Computed values

Crystal & Case & Method & Remark & ΔVL on adsorption with respect to the adsorbate-free substrate [eV] \\
\hline
SiO2(101) (α-cristobalite, OSiMe3: 2.4 nm⁻², OH: 2.4 nm⁻²) & reacted acetic acid (turned into C3H7O2 (with CH3 from the slab, on Si)), surface coverage 0.61 nm⁻² & r2SCAN on r2SCAN+rVV10 geometries & one of several forms of this termination; other products may be lower & -0.18 \\